Relaxed structures from a DFT study of interstitial O at the threading edge (a-type) dislocation in AlN (P63mc)

They can include metastable forms and reference structures, such as a clean host or a free molecule. Learned potentials proposed many of the starting structures, and made any amorphous part.

The defect in the perfect supercell (Al336N336O, charge +1, net moment 1 μB), relaxed in r2SCAN:
673
Lattice="17.088 -18.8346 0 20.1949 18.8346 0 0 0 9.9566" pbc="T T T"
Al 16.833 -16.894 0.012
Al 4.702 -0.92 -0.001
Al 1.622 -1.149 0.121
Al 3.361 1.861 0.121
N 17.091 -17.043 1.861
N 18.648 -14.351 1.879
N 15.522 -14.342 1.87
N 21.756 -14.348 1.888
N 10.868 -11.657 1.878
N 13.973 -11.653 1.877
N 17.087 -11.66 1.878
N 20.197 -11.661 1.885
N 23.305 -11.66 1.886
N 9.319 -8.969 1.882
N 12.425 -8.966 1.88
N 15.535 -8.968 1.879
N 18.643 -8.97 1.881
N 21.75 -8.97 1.883
N 24.857 -8.97 1.883
N 7.77 -6.282 1.886
N 10.876 -6.278 1.883
N 13.983 -6.278 1.881
N 17.09 -6.279 1.881
N 20.197 -6.279 1.881
N 23.303 -6.28 1.881
N 26.41 -6.279 1.881
N 29.516 -6.278 1.882
N 6.221 -3.594 1.893
N 9.327 -3.589 1.888
N 12.433 -3.588 1.884
N 15.539 -3.588 1.881
N 18.644 -3.588 1.881
N 21.75 -3.589 1.88
N 24.855 -3.589 1.88
N 27.962 -3.589 1.88
N 31.069 -3.588 1.881
N 4.672 -0.903 1.9
N 7.779 -0.898 1.893
N 10.883 -0.897 1.887
N 13.987 -0.897 1.883
N 17.092 -0.897 1.881
N 20.197 -0.897 1.88
N 23.301 -0.898 1.88
N 26.407 -0.898 1.879
N 29.513 -0.897 1.878
N 32.62 -0.896 1.878
N 35.732 -0.901 1.879
N 6.238 1.792 1.897
N 9.336 1.795 1.89
N 12.437 1.795 1.885
N 15.54 1.795 1.883
N 18.644 1.794 1.881
N 21.748 1.794 1.88
N 24.851 1.793 1.879
N 27.955 1.794 1.878
N 31.058 1.796 1.877
N 34.162 1.8 1.87
N 7.774 4.485 1.89
N 10.88 4.486 1.886
N 13.985 4.486 1.883
N 17.09 4.486 1.882
N 20.195 4.485 1.881
N 23.299 4.484 1.881
N 26.403 4.484 1.879
N 29.507 4.486 1.878
N 32.611 4.49 1.875
N 9.324 7.175 1.885
N 12.431 7.176 1.884
N 15.536 7.176 1.883
N 18.642 7.176 1.883
N 21.747 7.175 1.882
N 24.852 7.174 1.882
N 27.958 7.174 1.88
N 10.876 9.866 1.883
N 13.983 9.867 1.883
N 17.089 9.866 1.883
N 20.195 9.865 1.885
N 23.301 9.863 1.885
N 26.409 9.861 1.884
N 24.861 12.546 1.889
N 15.535 12.557 1.883
N 18.642 12.555 1.886
N 21.75 12.552 1.89
N 17.089 15.247 1.885
N 20.196 15.241 1.887
N 23.314 15.229 1.896
N 1.567 -0.949 1.968
N 3.16 1.809 1.968
Al 13.964 -15.238 2.464
Al 17.083 -15.218 2.46
Al 20.207 -15.214 2.505
Al 12.418 -12.549 2.467
Al 15.526 -12.541 2.468
Al 18.641 -12.546 2.472
Al 21.755 -12.547 2.479
Al 10.872 -9.863 2.47
Al 13.978 -9.857 2.469
Al 17.088 -9.86 2.469
Al 20.197 -9.861 2.473
Al 23.305 -9.862 2.474
Al 26.412 -9.864 2.473
Al 9.325 -7.177 2.473
Al 12.43 -7.172 2.471
Al 15.537 -7.172 2.47
Al 18.644 -7.173 2.47
Al 21.75 -7.174 2.471
Al 24.857 -7.174 2.471
Al 27.962 -7.175 2.471
Al 4.677 -4.504 2.486
Al 7.78 -4.492 2.479
Al 10.883 -4.486 2.474
Al 13.987 -4.484 2.472
Al 17.092 -4.484 2.47
Al 20.197 -4.484 2.47
Al 23.302 -4.485 2.47
Al 26.407 -4.485 2.47
Al 29.512 -4.486 2.47
Al 3.149 -1.829 2.52
Al 6.237 -1.805 2.486
Al 9.337 -1.798 2.479
Al 12.438 -1.795 2.474
Al 15.541 -1.794 2.472
Al 18.645 -1.794 2.47
Al 21.749 -1.795 2.47
Al 24.853 -1.795 2.469
Al 27.957 -1.795 2.469
Al 31.061 -1.796 2.469
Al 34.165 -1.797 2.471
Al 1.571 0.888 2.466
Al 4.714 0.879 2.521
Al 7.796 0.894 2.486
Al 10.891 0.896 2.478
Al 13.991 0.897 2.473
Al 17.093 0.897 2.471
Al 20.196 0.896 2.47
Al 23.299 0.895 2.469
Al 26.401 0.895 2.469
Al 29.503 0.896 2.468
Al 32.603 0.896 2.468
Al 35.701 0.886 2.46
Al 6.228 3.591 2.484
Al 9.333 3.59 2.479
Al 12.436 3.589 2.474
Al 15.539 3.588 2.472
Al 18.643 3.587 2.471
Al 21.747 3.586 2.47
Al 24.85 3.586 2.469
Al 27.953 3.587 2.468
Al 31.056 3.591 2.467
Al 7.774 6.282 2.477
Al 10.88 6.28 2.474
Al 13.985 6.279 2.473
Al 17.089 6.278 2.472
Al 20.194 6.277 2.472
Al 23.299 6.276 2.471
Al 26.404 6.276 2.47
Al 29.509 6.279 2.469
Al 12.43 8.97 2.472
Al 15.535 8.968 2.472
Al 18.641 8.966 2.473
Al 21.747 8.965 2.474
Al 24.855 8.964 2.473
Al 27.962 8.966 2.472
Al 26.416 11.65 2.477
Al 13.98 11.659 2.472
Al 17.085 11.656 2.474
Al 20.194 11.653 2.477
Al 23.305 11.651 2.478
Al 15.53 14.347 2.473
Al 18.636 14.341 2.479
Al 21.752 14.338 2.484
Al 20.172 17.016 2.505
N 17.079 -15.221 4.343
N 35.702 0.892 4.343
N 13.971 -15.242 4.361
N 20.197 -15.231 4.391
N 12.422 -12.552 4.365
N 18.64 -12.554 4.372
N 21.751 -12.556 4.379
N 15.528 -12.545 4.364
N 10.873 -9.864 4.369
N 13.979 -9.859 4.367
N 17.088 -9.864 4.369
N 20.196 -9.867 4.372
N 23.303 -9.866 4.373
N 26.41 -9.866 4.373
N 9.324 -7.176 4.373
N 12.43 -7.173 4.37
N 15.537 -7.174 4.369
N 18.643 -7.176 4.37
N 21.75 -7.177 4.371
N 24.856 -7.176 4.371
N 27.963 -7.176 4.371
N 4.669 -4.492 4.384
N 7.775 -4.488 4.378
N 10.88 -4.485 4.374
N 13.986 -4.484 4.371
N 17.091 -4.485 4.37
N 20.197 -4.486 4.37
N 23.302 -4.486 4.37
N 26.408 -4.486 4.369
N 29.515 -4.485 4.37
N 3.13 -1.807 4.402
N 6.225 -1.799 4.386
N 9.331 -1.796 4.378
N 12.435 -1.795 4.373
N 15.539 -1.794 4.371
N 18.644 -1.795 4.37
N 21.749 -1.795 4.369
N 24.854 -1.796 4.369
N 27.959 -1.795 4.368
N 31.065 -1.794 4.368
N 34.172 -1.793 4.372
N 1.546 0.902 4.393
N 4.685 0.885 4.402
N 7.781 0.895 4.384
N 10.884 0.896 4.376
N 13.987 0.897 4.373
N 17.091 0.896 4.371
N 20.195 0.896 4.37
N 23.299 0.895 4.369
N 26.403 0.895 4.368
N 29.506 0.895 4.366
N 32.608 0.896 4.364
N 6.216 3.587 4.384
N 9.325 3.588 4.378
N 12.432 3.588 4.374
N 15.537 3.588 4.372
N 18.642 3.587 4.371
N 21.747 3.587 4.37
N 24.852 3.587 4.369
N 27.956 3.587 4.367
N 31.061 3.589 4.365
N 7.769 6.278 4.377
N 10.877 6.279 4.374
N 13.983 6.279 4.372
N 17.089 6.279 4.372
N 20.194 6.278 4.371
N 23.3 6.278 4.371
N 26.406 6.278 4.37
N 29.512 6.279 4.368
N 12.429 8.969 4.372
N 15.535 8.97 4.372
N 18.641 8.97 4.373
N 21.748 8.969 4.373
N 24.855 8.968 4.373
N 27.963 8.968 4.371
N 13.982 11.66 4.372
N 17.088 11.66 4.373
N 20.195 11.66 4.377
N 23.303 11.658 4.377
N 26.414 11.655 4.375
N 18.642 14.35 4.379
N 15.534 14.351 4.372
N 21.75 14.351 4.384
N 20.182 17.032 4.391
Al 17.035 -17.01 4.888
Al 15.515 -14.332 4.948
Al 1.558 -0.929 4.932
Al 3.138 1.807 4.932
Al 34.149 1.801 4.947
Al 18.636 -14.339 4.965
Al 21.76 -14.341 4.979
Al 10.866 -11.656 4.957
Al 17.084 -11.651 4.958
Al 20.196 -11.654 4.963
Al 23.308 -11.655 4.965
Al 13.971 -11.648 4.955
Al 9.32 -8.969 4.96
Al 12.425 -8.964 4.958
Al 15.534 -8.964 4.958
Al 18.643 -8.965 4.959
Al 21.751 -8.967 4.961
Al 24.858 -8.967 4.962
Al 7.773 -6.283 4.965
Al 10.878 -6.278 4.962
Al 13.984 -6.276 4.96
Al 17.091 -6.276 4.959
Al 20.197 -6.277 4.959
Al 23.303 -6.278 4.96
Al 26.409 -6.279 4.96
Al 29.515 -6.279 4.96
Al 6.226 -3.597 4.972
Al 9.331 -3.591 4.966
Al 12.435 -3.588 4.962
Al 15.54 -3.587 4.96
Al 18.645 -3.587 4.959
Al 21.749 -3.588 4.959
Al 24.854 -3.588 4.959
Al 27.959 -3.589 4.958
Al 31.065 -3.589 4.959
Al 4.683 -0.909 4.993
Al 7.784 -0.901 4.972
Al 10.886 -0.898 4.965
Al 13.989 -0.897 4.962
Al 17.093 -0.897 4.96
Al 20.196 -0.897 4.959
Al 23.3 -0.898 4.958
Al 26.404 -0.898 4.958
Al 29.508 -0.898 4.957
Al 32.611 -0.898 4.957
Al 35.716 -0.897 4.965
Al 6.24 1.796 4.981
Al 9.338 1.795 4.968
Al 12.439 1.795 4.964
Al 15.541 1.794 4.961
Al 18.644 1.794 4.96
Al 21.747 1.793 4.959
Al 24.85 1.793 4.958
Al 27.952 1.794 4.957
Al 31.051 1.796 4.954
Al 7.777 4.488 4.968
Al 10.882 4.487 4.965
Al 13.987 4.486 4.962
Al 17.09 4.485 4.961
Al 20.195 4.484 4.96
Al 23.299 4.483 4.959
Al 26.402 4.484 4.958
Al 29.505 4.486 4.956
Al 32.607 4.492 4.953
Al 9.326 7.177 4.964
Al 12.431 7.176 4.962
Al 15.536 7.175 4.962
Al 18.642 7.174 4.961
Al 21.747 7.173 4.961
Al 24.852 7.173 4.96
Al 27.957 7.174 4.959
Al 10.876 9.866 4.961
Al 13.982 9.866 4.961
Al 17.088 9.864 4.962
Al 20.194 9.862 4.963
Al 23.302 9.86 4.964
Al 26.409 9.86 4.963
Al 21.749 12.549 4.968
Al 24.861 12.544 4.968
Al 15.533 12.555 4.962
Al 18.639 12.551 4.965
Al 17.083 15.244 4.963
Al 20.191 15.234 4.979
Al 23.312 15.226 4.981
N 17.001 -16.991 6.757
N 15.509 -14.328 6.846
N 1.562 -0.905 6.844
N 3.119 1.79 6.844
N 34.143 1.804 6.846
N 18.635 -14.357 6.869
N 21.747 -14.356 6.881
N 10.866 -11.655 6.856
N 17.086 -11.659 6.858
N 20.194 -11.663 6.863
N 23.303 -11.662 6.865
N 13.969 -11.648 6.853
N 9.318 -8.968 6.86
N 12.424 -8.964 6.857
N 15.534 -8.967 6.858
N 18.643 -8.97 6.859
N 21.749 -8.971 6.861
N 24.856 -8.97 6.861
N 7.77 -6.281 6.864
N 10.875 -6.277 6.861
N 13.983 -6.277 6.859
N 17.091 -6.279 6.859
N 20.197 -6.28 6.859
N 23.303 -6.28 6.859
N 26.409 -6.279 6.859
N 29.516 -6.278 6.86
N 6.221 -3.592 6.871
N 9.327 -3.589 6.865
N 12.433 -3.587 6.862
N 15.539 -3.588 6.86
N 18.644 -3.588 6.859
N 21.75 -3.589 6.858
N 24.855 -3.589 6.858
N 27.961 -3.589 6.858
N 31.068 -3.588 6.859
N 4.67 -0.902 6.891
N 7.777 -0.899 6.871
N 10.882 -0.897 6.865
N 13.987 -0.896 6.861
N 17.092 -0.897 6.86
N 20.196 -0.897 6.859
N 23.301 -0.898 6.858
N 26.406 -0.898 6.857
N 29.512 -0.897 6.857
N 32.619 -0.896 6.858
N 35.732 -0.888 6.869
N 6.226 1.794 6.877
N 9.333 1.795 6.867
N 12.436 1.795 6.863
N 15.54 1.795 6.861
N 18.643 1.794 6.859
N 21.747 1.794 6.858
N 24.851 1.793 6.857
N 27.953 1.794 6.856
N 31.051 1.797 6.853
N 7.772 4.484 6.869
N 10.879 4.486 6.864
N 13.985 4.486 6.862
N 17.09 4.486 6.86
N 20.195 4.485 6.86
N 23.299 4.484 6.859
N 26.402 4.485 6.857
N 29.505 4.487 6.856
N 32.605 4.493 6.852
N 9.323 7.175 6.864
N 12.43 7.176 6.862
N 15.536 7.176 6.861
N 18.642 7.176 6.861
N 21.747 7.175 6.861
N 24.852 7.174 6.86
N 27.957 7.175 6.858
N 10.876 9.866 6.861
N 13.983 9.867 6.861
N 17.089 9.867 6.862
N 20.195 9.866 6.863
N 23.301 9.864 6.863
N 26.408 9.862 6.861
N 24.859 12.549 6.866
N 15.536 12.558 6.862
N 18.643 12.559 6.865
N 21.75 12.556 6.868
N 23.308 15.239 6.877
N 17.089 15.25 6.863
N 20.199 15.253 6.881
Al 1.494 0.932 7.119
Al 13.957 -15.234 7.435
Al 17.054 -15.219 7.421
Al 12.416 -12.547 7.443
Al 15.52 -12.534 7.44
Al 10.871 -9.862 7.447
Al 13.976 -9.854 7.446
Al 17.088 -9.859 7.447
Al 20.196 -9.862 7.45
Al 12.43 -7.171 7.449
Al 15.537 -7.171 7.448
Al 18.644 -7.173 7.448
Al 21.75 -7.174 7.449
Al 24.856 -7.175 7.449
Al 27.962 -7.175 7.449
Al 13.987 -4.484 7.45
Al 17.092 -4.483 7.449
Al 20.197 -4.484 7.448
Al 23.302 -4.485 7.448
Al 26.407 -4.486 7.448
Al 29.512 -4.486 7.448
Al 15.541 -1.794 7.45
Al 18.645 -1.794 7.449
Al 21.748 -1.795 7.448
Al 24.852 -1.795 7.447
Al 27.956 -1.796 7.447
Al 31.061 -1.796 7.447
Al 17.092 0.897 7.449
Al 20.195 0.896 7.448
Al 23.298 0.895 7.447
Al 26.4 0.895 7.447
Al 29.5 0.896 7.445
Al 32.594 0.898 7.439
Al 35.688 0.913 7.421
Al 18.643 3.587 7.449
Al 21.746 3.586 7.448
Al 24.85 3.586 7.447
Al 27.952 3.587 7.446
Al 31.052 3.591 7.443
Al 20.194 6.277 7.45
Al 23.299 6.276 7.449
Al 26.404 6.277 7.448
Al 29.508 6.28 7.446
Al 27.962 8.966 7.449
Al 13.98 11.659 7.45
Al 15.531 14.349 7.45
Al 20.192 -15.254 7.452
Al 21.75 -12.551 7.453
Al 18.639 -12.55 7.45
Al 23.304 -9.864 7.451
Al 26.411 -9.864 7.451
Al 9.325 -7.177 7.451
Al 4.674 -4.499 7.457
Al 7.779 -4.491 7.456
Al 10.883 -4.485 7.452
Al 3.12 -1.806 7.459
Al 6.235 -1.804 7.465
Al 9.336 -1.797 7.456
Al 12.438 -1.795 7.452
Al 34.168 -1.794 7.45
Al 4.679 0.893 7.459
Al 7.79 0.893 7.458
Al 10.889 0.896 7.454
Al 13.99 0.897 7.451
Al 6.226 3.589 7.461
Al 9.331 3.589 7.456
Al 12.435 3.589 7.452
Al 15.539 3.588 7.45
Al 7.773 6.281 7.454
Al 10.879 6.28 7.452
Al 13.984 6.279 7.451
Al 17.089 6.278 7.45
Al 12.429 8.97 7.451
Al 15.535 8.968 7.451
Al 18.641 8.967 7.451
Al 21.747 8.965 7.452
Al 24.855 8.965 7.451
Al 17.086 11.658 7.452
Al 20.194 11.655 7.454
Al 23.304 11.653 7.455
Al 26.415 11.651 7.453
Al 18.637 14.348 7.453
Al 21.752 14.342 7.461
Al 20.2 17.048 7.452
N 18.189 -17.676 8.945
N 13.958 -15.235 9.34
N 17.035 -15.172 9.334
N 12.419 -12.547 9.344
N 15.518 -12.521 9.34
N 10.873 -9.862 9.347
N 13.977 -9.852 9.345
N 17.09 -9.862 9.347
N 12.43 -7.171 9.348
N 15.538 -7.173 9.348
N 18.644 -7.175 9.348
N 21.75 -7.177 9.349
N 24.856 -7.176 9.349
N 27.962 -7.176 9.349
N 13.987 -4.484 9.349
N 17.092 -4.485 9.348
N 20.197 -4.486 9.348
N 23.302 -4.486 9.348
N 26.408 -4.486 9.348
N 29.514 -4.486 9.348
N 15.54 -1.794 9.349
N 18.644 -1.795 9.348
N 21.749 -1.795 9.347
N 24.853 -1.796 9.347
N 27.958 -1.796 9.347
N 31.064 -1.796 9.347
N 17.092 0.896 9.349
N 20.195 0.896 9.348
N 23.299 0.895 9.347
N 26.401 0.895 9.346
N 29.498 0.894 9.344
N 32.582 0.894 9.339
N 35.637 0.905 9.333
N 18.642 3.587 9.349
N 21.747 3.587 9.348
N 24.851 3.586 9.347
N 27.954 3.587 9.346
N 31.055 3.589 9.344
N 17.089 6.279 9.35
N 20.194 6.278 9.35
N 23.299 6.277 9.349
N 26.405 6.277 9.348
N 29.511 6.279 9.346
N 27.964 8.966 9.349
N 13.981 11.66 9.35
N 20.193 -15.28 9.368
N 18.643 -12.559 9.35
N 21.748 -12.555 9.353
N 20.196 -9.867 9.35
N 23.303 -9.866 9.351
N 26.41 -9.866 9.351
N 9.326 -7.177 9.351
N 4.689 -4.513 9.356
N 7.782 -4.492 9.355
N 10.883 -4.486 9.352
N 3.16 -1.863 9.366
N 6.241 -1.807 9.364
N 9.337 -1.799 9.356
N 12.438 -1.795 9.351
N 34.178 -1.793 9.35
N 4.748 0.887 9.366
N 7.809 0.888 9.357
N 10.893 0.895 9.353
N 13.99 0.896 9.351
N 6.223 3.586 9.364
N 9.328 3.588 9.356
N 12.433 3.588 9.352
N 15.538 3.588 9.35
N 7.77 6.279 9.354
N 10.877 6.279 9.352
N 13.983 6.279 9.351
N 12.429 8.97 9.35
N 15.535 8.97 9.35
N 18.641 8.97 9.351
N 21.747 8.968 9.351
N 24.855 8.967 9.351
N 26.419 11.649 9.352
N 17.088 11.661 9.351
N 20.194 11.659 9.354
N 23.305 11.656 9.356
N 21.754 14.346 9.364
N 15.534 14.351 9.35
N 18.639 14.352 9.353
N 20.222 17.06 9.368
O 2.048 0.613 9.785
Al 15.48 -14.288 9.93
Al 18.632 -14.344 9.94
Al 21.768 -14.331 9.946
Al 10.863 -11.653 9.935
Al 20.195 -11.653 9.942
Al 23.308 -11.654 9.943
Al 13.963 -11.636 9.935
Al 17.085 -11.649 9.935
Al 9.32 -8.97 9.939
Al 12.423 -8.96 9.937
Al 15.534 -8.963 9.936
Al 18.643 -8.964 9.938
Al 21.751 -8.966 9.939
Al 24.858 -8.967 9.94
Al 7.775 -6.286 9.943
Al 10.878 -6.278 9.94
Al 13.985 -6.276 9.938
Al 17.091 -6.276 9.937
Al 20.197 -6.277 9.938
Al 23.303 -6.278 9.938
Al 26.409 -6.279 9.938
Al 29.514 -6.279 9.938
Al 6.235 -3.604 9.95
Al 9.335 -3.593 9.944
Al 12.437 -3.588 9.94
Al 15.541 -3.587 9.938
Al 18.645 -3.587 9.937
Al 21.75 -3.588 9.937
Al 24.854 -3.589 9.937
Al 27.959 -3.589 9.937
Al 31.064 -3.591 9.938
Al 7.795 -0.905 9.95
Al 10.891 -0.898 9.943
Al 13.991 -0.897 9.94
Al 17.093 -0.897 9.938
Al 20.197 -0.897 9.937
Al 23.3 -0.898 9.937
Al 26.403 -0.899 9.936
Al 29.507 -0.899 9.935
Al 32.61 -0.9 9.934
Al 35.719 -0.892 9.94
Al 9.353 1.795 9.947
Al 12.444 1.795 9.942
Al 15.542 1.795 9.94
Al 18.644 1.794 9.938
Al 21.747 1.793 9.937
Al 24.848 1.793 9.936
Al 27.947 1.794 9.936
Al 31.036 1.797 9.934
Al 34.094 1.809 9.93
Al 7.783 4.491 9.948
Al 10.885 4.488 9.943
Al 13.987 4.486 9.94
Al 17.091 4.485 9.939
Al 20.194 4.484 9.938
Al 23.298 4.483 9.938
Al 26.401 4.484 9.937
Al 29.501 4.487 9.935
Al 32.596 4.498 9.932
Al 9.327 7.178 9.942
Al 12.432 7.177 9.94
Al 15.537 7.175 9.94
Al 18.641 7.174 9.94
Al 21.746 7.172 9.94
Al 24.852 7.172 9.939
Al 27.957 7.173 9.937
Al 10.876 9.867 9.94
Al 13.982 9.866 9.94
Al 17.087 9.864 9.94
Al 20.194 9.861 9.942
Al 23.302 9.858 9.942
Al 26.411 9.856 9.941
Al 18.639 12.55 9.943
Al 21.749 12.542 9.948
Al 24.869 12.531 9.946
Al 15.532 12.555 9.94
Al 17.081 15.244 9.942
Al 20.187 15.222 9.946
Al 6.292 1.794 9.953
Al 23.34 15.182 9.953
